Crystal & Symmetry & Functional & Result \\
\hline
Hf₂ZrTiN₄ & Pmmm & HSE & average DOS within approximately ±0.2 eV of the Fermi level 0.296 states/eV per atom \\
Mg7In & Fm-3m & GGA-PBEsol & average DOS within approximately ±0.2 eV of the Fermi level 0.426 states/eV per atom; Voigt–Reuss–Hill shear modulus 22.33 GPa; Young's modulus E in the Hill approximation 56.33 GPa; elastic tensor component C11 60.98 GPa; elastic tensor component C12 28.56 GPa; elastic tensor component C44 27.66 GPa \\